DFT results

formula, symmetry, case, method, result
SrRuIr2Ga4, R-3m, "Cu substituting for Ru, 1 in 4", r²SCAN, cell parameter a 4.219 Å; c-axis length 27.52 Å; average distance from the impurity site to the 8 nearest atoms 2.588 Å; relative change in volume per atom 0.020 %
tetragonal HfTiCu(1 1 0) slab, "I4mm, tetragonal", 8.6 Å film, AM05, workfunction 3.3 eV